Calculated properties

We ran DFT (r2SCAN) on the (100) surface of cubic perovskite CsHgF3 (Pm-3m) (ending in CsF over HgF2, from the bulk band edges) and found that its ionization potential is 5.24 eV.
When Ti2Pd2InBi(211) (I-42d, tetragonal) (Pd termination above TiBi and Pd, from the bulk band edges) is calculated with hybrid DFT (HSE06), the ionization potential is 4.49 eV.
When the (11-1) surface of AgBi3S5 (C2/m) (ending in S over BiS, from the bulk band edges) is calculated with hybrid DFT (HSE06), the ionization potential is 5.22 eV.
When antiperovskite Ca3BiN(110) (half a plane of Ca termination above CaBiN, from the bulk band edges) is calculated with hybrid DFT (HSE06), the ionization potential is 1.97 eV.
When ScSbS3(001) (P21/m, monoclinic) (2 S termination above Sb, from the bulk band edges) is calculated with hybrid DFT (HSE06), the ionization potential is 5.88 eV.
We ran DFT (r2SCAN) on YAl7N8(021) (Cm, monoclinic) (YAl3N4 termination above N, from the bulk band edges) and found that its ionization potential is 4.28 eV.
When Y6CrGe2S14(010) (P1, triclinic) (S termination above S and Y, from the bulk band edges) is calculated with hybrid DFT (HSE06), the ionization potential is 5.17 eV.
We ran DFT (r2SCAN) on α-ZnP2(103) (P43212, tetragonal) (P termination above Zn, from the bulk band edges) and found that its ionization potential is 5.59 eV.
When HfSe2S(100) (P21/m, monoclinic) (Se termination above Hf, from the bulk band edges) is calculated with hybrid DFT (HSE06), the ionization potential is 5.66 eV.
When rhombohedral perovskite CsGeCl3(10-10) (Cl termination above CsGe, from the bulk band edges) is calculated with hybrid DFT (HSE06), the ionization potential is 5.36 eV.
When Sr2YSbO6(001) (P21/c, monoclinic) (2 O termination above YSb, from the bulk band edges) is calculated with hybrid DFT (HSE06), the ionization potential is 6.53 eV.
We ran DFT (r2SCAN) on the (100) surface of Y2MnS4 (Cmc21) (ending in Y2MnS4 over Y2MnS4, from the bulk band edges) and found that its ionization potential is 5.51 eV.